At the G0W0 with spin-orbit coupling level, pyrochlore bismuth platinate shows a calculated energy gap of 1.69 eV.